Calculated properties

an O vacancy with added SH near the interface of amorphous Al2O3 on amorphous InGaZnO4, 0.6 Å into the amorphous Al2O3 from interface 1 by DFT (r2SCAN) (remark: one site in one model; a lower structure may be missing; the passivant doesn't stay bonded at the defect; includes a wider rearrangement of the stack; an unsure charge correction; not checked against measurements) => E$_{b}$ vs. free SH radical (E$_{F}$ = E$_{VBM}$ of a-InGaZnO$_{4}$, positive if bound) 1.12 eV
Si(001)/Si$_{4}$O$_{5}$N$_{2}$ interface, Si dangling bond (backed by three Si, a model of the Pb1 centre) with added SH near the interface, depth in Si = 1.1 Å, relative to interface 2 by DFT (r2SCAN) (remark: one site in one model; the site was built around H, so may be tight; a lower structure may be missing; not checked against measurements) => E$_{B}$ vs. free SH radical, positive if bound, constant charge +1 1.36 eV, E$_{B}$ vs. free SH radical, positive if bound, constant charge 0 1.53 eV, binding energy (positive if bound) relative to a free SH radical (Fermi level at the VBM of Si) 1.53 eV, binding energy (positive if bound) relative to a free SH radical (Fermi level at mid-gap of Si) 1.53 eV, binding energy (positive if bound) relative to a free SH radical (Fermi level at the CBM of Si) 1.53 eV
an O vacancy with added SH near the interface of amorphous HfO2 on amorphous In2O3, 0.6 Å into the amorphous In2O3 from interface 1 by DFT (r2SCAN) (remark: one site in one model; a lower structure may be missing; the passivant doesn't stay bonded at the defect; not checked against measurements) => E$_{B}$ vs. free SH radical, positive if bound, constant charge +2 1.28 eV, BE w.r.t. free SH radical (E$_{F}$ at amorphous In$_{2}$O$_{3}$ CB minimum, positive = bound) 2.15 eV
Si dangling bond (backed by two Ge and one O) with added SH near the interface of HfO2/SiO2 on Si0.75Ge0.25(001) strained to Si, 0.4 Å deep in Si$_{0.75}$Ge$_{0.25}$ from interface 4, the bottom (001) face of Si$_{0.75}$Ge$_{0.25}$ in contact with SiO$_{2}$ by hybrid DFT (HSE06) (remark: one site in one model; the site was built around H, so may be tight; a lower structure may be missing; not checked against measurements) => E$_{B}$ vs. free SH radical, positive if bound, constant charge 0 3.46 eV, binding energy (positive if bound) relative to a free SH radical (Fermi level at the VBM of Si0.75Ge0.25) 3.46 eV, binding energy (positive if bound) relative to a free SH radical (Fermi level at mid-gap of Si0.75Ge0.25) 3.46 eV, binding energy (positive if bound) relative to a free SH radical (Fermi level at the CBM of Si0.75Ge0.25) 3.24 eV